Σ9 (221)/[1-10] symmetric tilt grain boundary in face-centred cubic Ir, pulled along its normal at 0 K with the lateral lattice held, 76-site bicrystal 5.4 Å across at its narrowest with boundaries 13 Å apart, 450 eV cutoff
functional: DFT-r2SCAN
½(σxx + σyy) at peak σzz, z along the loading normal, tension positive: 15.2 GPa
tangential stress on the boundary plane at the peak normal stress: 0.1 GPa

gaseous SiHF2I, name: difluoroiodosilane
functional: binary-encounter-Bethe (BEB) theory on G0W0 levels//ωB97X-D3(BJ)
remark: this method missed its lab check
peak electron-impact TICS: 9.86 Å²

single W adatom on Cu(111) with 0.25 ML Co substituted into the top layer
functional: DFT-PBEsol
remark: the adatom is metastable, as it's lower once it enters or rearranges the surface; the added element's arrangement is assumed
nearest-neighbour distance to Co at the preferred adsorption site: 2.04 Å
elevation above the unadsorbed surface's outermost atom at the energetically lowest site: 1.57 Å
atoms-in-molecules (AIM) charge at the lowest-energy site: 0.38 e
magnitude of the adatom's Hirshfeld magnetic moment (spin only) at the lowest-energy site: 1.12 Bohr magnetons

wurtzite AlN co-doped with Sr (12.5% of cation sites) and Ge (12.5% of cation sites), stress-free, one quasi-random Al36Sr6Ge6N48 cell, uniform polarization reversal through the layered hexagonal structure
functional: HSE06 on r²SCAN+rVV10 geometries
calculated E_gap (at the transition state): 2.65 eV

reaction Rh(acac)(cod)* → Rh(cyclo[CH2CH2CHCHCH2CHCHCH])(acac)* + H* on Rh(211) precovered with 5.6 Al per nm², 1.78 nm² cell, acac: acetylacetonate, cod: 1,5-cyclooctadiene
functional: optB88-vdW//rev-vdW-DF2
remark: the same calculation in rev-vdW-DF2 missed its lab check on clean surfaces' barriers; it may split as it lands
Ea from the adsorbed reactant: 1.51 eV

the aqueous cleavage of the In-P bond of In(OH)2(H2O)-PH2 (a cluster model of InP) by acid hydrolysis with H3O⁺, no further explicit waters, etchant at 1 mol/L, hydrolysis
functional: PBE0-D3(BJ)/SMD//B3LYP-D4
remark: this method missed its lab check; the metal has fewer neighbors than in many solids, so may react far more easily than its film; the metal may hold too few waters; with so few waters the barrier may be far off; ωB97M-V's barriers on metals are below measured ones
Gibbs free energy barrier at 25 °C (largest rise from the reactants or any preceding minimum): 96.9 kJ mol⁻¹
log10(k_Eyring/s⁻¹) per bond at 25 °C with 1 mol/L etchant: -4.2

amorphous In-Ga-Zn oxide (In:Ga:Zn = 2:3:1), In atom (with a share of the trapped electrons; neighbours O at 2.14, 2.15, 2.18 and 2.19 Å; nearest metal Ga at 2.68 Å; 1.75 Å from the defect) at an O vacancy (charge 0; the missing O was bonded to 1 In and 2 Ga; nearest metals Ga at 1.6 Å, In at 1.7 Å, Ga at 2.2 Å, Zn at 2.9 Å and In at 3.1 Å)
functional: DFT-r2SCAN
remark: not checked against measurements; a learned potential made the glass; with the core hole its sign may differ
In 1s XPS binding energy shift (initial-state approximation) referenced to the mean of all In sites in the defect-free film: 0.18 eV
initial-state In 1s core-level shift (CLS) from the same atom's binding energy in the pristine structure: 0.03 eV

corundum (Al2O3), F–Zr defect pair (F_O–Zr_Al), charge -1, spin 1/2, about C1 symmetry, nucleus: Zr with 5 O at 2.06 to 2.37 Å and 1 F at 2.11 Å, part of the defect and with the most spin
functional: PBEsol on HSE06 geometries
remark: hardly checked against measurements for such a metal; the orbital term is left out, and may be large; the isotropic part lacks core polarization
b(⁹¹Zr) (axial hf coupling, A∥ = a + 2b): 22.4 MHz

Al (space group Fm-3m), substitutional-interstitial Si-H pair (Si on the Al site), 108-site supercell, 3.29 Å apart, sharing 3 host neighbours, H beside 6 Al
functional: RPBE on rescaled r²SCAN geometries
remark: not checked against measurements
binding energy Eb (positive values indicate an attractive interaction): -0.119 eV

amorphous In-Ga-Zn-O (In:Ga:Zn = 1:4:1), O atom (bonded to 1 In and 2 Ga; 2.50 Å from the defect) at interstitial H (charge -1; as H on metal; nearest metals Ga at 1.8 Å, In at 1.9 Å, Ga at 2.8 Å, Ga at 3.0 Å and Zn at 3.2 Å)
functional: HSE06 on r²SCAN geometries
remark: such values missed their lab check; a learned potential made the glass; usually not the lowest form at this charge
¹⁷O quadrupolar coupling constant C_Q: 5.59 MHz

amorphous gallium zinc oxide with an atomic Ga:Zn ratio of 1:5, Ga atom (bonded to 4 O; 3.43 Å from the defect) (the lower in shift of 2 such) at interstitial H (charge -1; as a hydroxyl; nearest metals Ga at 2.3 Å, Zn at 2.6 Å, Zn at 2.7 Å, Ga at 2.7 Å and Ga at 3.4 Å)
functional: DFT-r2SCAN
remark: not checked against measurements; a learned potential made the glass; metals trap two of the electrons, and in HSE06 such forms are almost never as stable as charge +1; without the cell's charged background, about 0.2 eV higher per unit of positive charge; with the core hole its sign may differ
Ga 1s XPS binding energy shift (initial-state approximation) referenced to the mean of all Ga sites in the defect-free film: -0.36 eV
initial-state Ga 1s core-level shift (CLS) from the same atom's binding energy in the pristine structure: -0.06 eV

amorphous Si2N2O with 1.7 NH2, 3.4 OH and 3.4 NH per nm², etch step (*NH)2(*O)SiF + HF(g) → (*NH)(*O)SiF2 + *NH2 (HF breaking the Si-N back bond, with a neighbouring group of the surface as the proton's relay), at a site where one Si atom starts bonded to F at 1.59, O at 1.64, N at 1.69, N at 1.71 Å, 1.18 nm² cell
functional: r²SCAN+rVV10
remark: not checked against measurements; its edge-sharing tetrahedra may be unusually reactive; one patch of a glass that a learned potential made; one site of one small amorphous model; the surface is metastable, as it has a lower form
energy of reaction, separated reactants to product: -1.34 eV

4H-SiC (space group P63mc), P on Si's site next to interstitial O, 4H polytype, charge -1, Cs symmetry, local vibrational mode: the 2nd highest of 5, mostly of atoms other than the defect's O and P, in a phonon gap
functional: DFT-r2SCAN
squared amplitude of the normalized mass-weighted eigenvector on a nearby C atom (3rd largest value among 3 such atoms): 0.05
squared amplitude of the normalized mass-weighted eigenvector on a C atom 1.89 Å from the defect P: 0.04
fraction of the mode's kinetic energy on a Si atom 1.80 Å from the defect's O atom (smaller fraction of 2 such atoms): 0.03
mode kinetic energy fraction on the defect P: 0.02

the second intermediate in the aqueous oxidation of the Zn-Te bond of Zn(OH)(H2O)2-TeH (a cluster model of ZnTe) by Br2, 3 further explicit waters, etchant at 1 mol/L, multistep oxidation; at this point: with the bond whole and no new group other than water on the metal after the oxidant has split
functional: ωB97M-V/SMD//B3LYP-D4
Wiberg bond index of the Zn–Te bond to the leaving group: 0.28
intrinsic atomic orbital partial charge on the central zinc atom: 1.48 e
leaving-tellurium IAO charge: 0.28 e

a-HfO2-coated a-Al2O3, O atom (bonded to 4 Al at 1.84 to 1.90 Å; 4.4 Å from the defect's centre; 3.5 Å into the amorphous Al2O3 from the interface) at an O vacancy (charge +2; 5.1 Å into the amorphous Al2O3 from the interface) in a stack
functional: r²SCAN ΔSCF on HSE06 geometries
remark: atoms' shifts narrowly missed their lab check; one small model of the interface; includes a wider rearrangement of the stack
ΔBE (O 1s, same atom, with defect minus without): 2.10 eV

reaction Co(EtCp)2* → Co(EtCp)* + (EtCp)* on Si-terminated CoSi2(111) precovered with 4.7 I per nm², 1.49 nm² cell
functional: optB88-vdW//rev-vdW-DF2
remark: the same calculation in rev-vdW-DF2 missed its lab check on clean surfaces' barriers; DFT didn't follow the whole path; the clean surface's value is doubtful
transition-state energy relative to that on the clean surface, both referenced to the gas phase: 0.50 eV

Si0.5Ge0.5(100)-(2×1):H surface (initially one H per dimer atom) with HF added at a coverage of 4.9 nm⁻², recoil ejection of GeH2SiF3 from the surface, kick along the outward normal to the group GeH2SiF3 as a whole, which has 1 Ge-Si bond to the surface and whose Ge lies 1.66 Å below the highest atom, 1.22 nm² cell at 0 K, one trajectory after a recoil of 4.507 eV
functional: r²SCAN molecular dynamics
remark: may be off, as the trajectory didn't conserve energy well
magnetic moment summed over the atomic spheres of the GeH2SiF3 at 625.3 fs: 0.42 Bohr magnetons
magnetic moment summed over the atomic spheres of the GeH2SiF3 at 712.3 fs: 0.46 Bohr magnetons
magnetic moment summed over the atomic spheres of the GeH2SiF3 at 790.3 fs: 0.43 Bohr magnetons

AlGa3P4 (space group P-43m), H-on-P substitution, an ordered alloy
functional: r²SCAN with HSE06 band edges
trap level Et − Ev (2+/0): 0.87 eV
trap depth Ec − Et (2+/0): 1.41 eV

gaseous GaFCl2, name: dichlorofluorogallium
functional: G0W0@ωB97X-D3(BJ)//ωB97X-D3(BJ)
remark: not checked against measurements
vertical ionization energy from occupied level 2 (counted from the HOMO, degenerate levels as one): 12.8 eV
vertical ionization energy from occupied level 3 (counted from the HOMO, degenerate levels as one): 13.1 eV
vertical ionization energy from occupied level 4 (counted from the HOMO, degenerate levels as one): 13.7 eV
vertical ionization energy from occupied level 5 (counted from the HOMO, degenerate levels as one): 15.0 eV
vertical ionization energy from occupied level 6 (counted from the HOMO, degenerate levels as one): 15.1 eV
vertical ionization energy from occupied level 7 (counted from the HOMO, degenerate levels as one): 15.2 eV

Ta (space group P4_2/mnm), bound vacancy–sulfur pair, the lowest of the inequivalent Ta sites, S next to 8 Ta
functional: DFT-r2SCAN
lowest of the three local vibrational mode energies of S (host atoms fixed): 23 meV
energy quantum of the second-highest of the three localised sulfur vibrations with the host held fixed: 30 meV
energy of the highest of the three local vibrational modes of S in a frozen host lattice: 32 meV

Ti at the position of one Hf atom in amorphous HfO2 between Ru(0001) electrodes, 2.8 Å from the electrode's outer plane at interface 1, at a site bonded to 5 O + 3 Ru, 10.5×10¹³ per cm²
functional: DFT-PBEsol
remark: one site in one model; includes a wider rearrangement of the stack; not checked against measurements
formation energy at the electrode Fermi level, referenced to hcp Ti and hcp Hf: 1.11 eV

amorphous gallium zinc oxide with an atomic Ga:Zn ratio of 1:1, Ga atom (bonded to 4 O at 1.82 to 1.88 Å) (the 3rd highest in coupling of 3 such), defect-free, quenched sample 5
functional: LAK on r²SCAN geometries
remark: such values missed their lab check; a learned potential made the glass
nuclear quadrupole coupling constant C_Q of ⁷¹Ga: -9.1 MHz

AlF* + H* → HF* + Al* on Ni2Al3(10-11) (Al termination)
functional: rev-vdW-DF2
remark: this method missed its lab check; a lower path, on which other bonds change too, may exist
activation energy relative to the separately adsorbed reactants: 2.59 eV

SiH3CH3 adsorbed on (112)-oriented, Si-terminated tetragonal MoSi2 after prior adsorption of 5.6 I atoms/nm², 1.24 nm² cell
functional: RPBE//rev-vdW-DF2
remark: the same calculation in rev-vdW-DF2 missed its lab check on clean surfaces; the surface itself rearranges; the search may have missed a lower arrangement of the layer
surface binding energy of the adsorbate, Eb (negative if bound): 0.27 eV
change in adsorbate binding energy from the clean surface (positive = weakened, negative = strengthened): 0.13 eV